Calculated properties

When triclinic K2CdCr2O8·2H2O [P-1, #2] is calculated with r2SCAN meta-GGA (remark: without LO-TO splitting), the highest phonon wavenumber at q = 0 (without LO–TO splitting) is 3343 cm-1.
When hexagonal AcHS [P6_3/mmc, #194] (T/K = 300) is calculated with r2SCAN meta-GGA, the upper cut-off frequency enclosing 50% of the integrated spectral thermal conductivity κ(ω) is 67 cm-1 and the upper cut-off frequency enclosing 90% of the integrated spectral thermal conductivity κ(ω) is 120 cm-1.
When tetragonal La2O2Te (lanthanum oxytelluride) [I4/mmm, #139] (T/K = 300) is calculated with r2SCAN meta-GGA, the a-axis lattice thermal conductivity is 9.7 W m-1 K-1, the b-axis lattice thermal conductivity is 9.7 W m-1 K-1 and the κ_L along c is 4.0 W m-1 K-1.
We ran HSE06 with spin–orbit coupling on p-type carriers in monoclinic Al4CdO7 [C2/c, #15] and found that its S (300 K, doping 1e+18 cm⁻³) is 688 uV/K, its S (300 K, doping 1e+19 cm⁻³) is 489 uV/K, its S (300 K, doping 1e+20 cm⁻³) is 290 uV/K and its S (300 K, doping 1e+21 cm⁻³) is 78 uV/K.
We ran r2SCAN meta-GGA on half-Heusler RhHfSb and found that its ion-clamped dielectric constant is 14.6, its ionic contribution to the dielectric constant is 6.02, its index of refraction (n) is 3.82, its linear birefringence is 0.000, its sub-bandgap reflectance is 0.342 and its electronic part of the polarisability (α_el) is 12.0 Å³ per formula unit.
When electrons in the conduction band of orthorhombic AgSrAsO4 [Cmcm, #63] is calculated with r2SCAN with spin–orbit coupling, the S (900 K, doping 1e+18 cm⁻³) is -516 uV/K, the S (900 K, doping 1e+19 cm⁻³) is -319 uV/K and the S (900 K, doping 1e+20 cm⁻³) is -141 uV/K.
When trigonal RuTiBiO6 [P312, #149] is calculated with r2SCAN meta-GGA, the heat of formation is -1.91 eV per atom.
We ran r2SCAN+rVV10 on orthorhombic LiSCN (lithium rhodanide) [Pnma, #62] and found that its largest phonon frequency in the Brillouin zone is 2136 cm-1, its frequency of the uppermost LO branch as q → 0 is 2136 cm-1, its phonon band centre is 454 cm-1, its Debye temperature from the mean phonon frequency is 871 K, its largest phonon band gap is 1238 cm-1 and its E_ZPE is 84.4 meV/atom.